{"compound": "bare W(110)", "system": "reaction [S]* + Hf(NEtMe)4 → NEtMe* + [S]Hf(NEtMe)3* (Hf(NEtMe)4 = tetrakis(ethylmethylamido)hafnium) at a full inhibitor layer of butanethiol (bound by BuSH → C4H9* + S* + ½ H2; 2.7 per nm²), 1.48 nm² cell, gas at 10 Pa", "method": "transition-state theory on rev-vdW-DF2//r2SCAN+rVV10", "remark": "not checked against measurements; an unconfirmed saddle; its electronic state is in doubt; the product can fall back, so it assumes a further step that takes 1 s; with estimated vibrations", "log10(r_net / s⁻¹) per site at 150 °C, competing reactions neglected": -16.2, "log10(r_net / s⁻¹) per site at 250 °C, competing reactions neglected": -17.0, "log10(r_net / s⁻¹) per site at 350 °C, competing reactions neglected": -17.5}